Calculated properties

| Crystal | Symmetry | Method | Calculated band gap [eV] |
|---|---|---|---|
| orthorhombic Ir3Ni4 | Imm2 | DFT-r2SCAN | 0.0 |
| trigonal AlCo5Ni4 | P3m1 | DFT-PBEsol | 0.0 |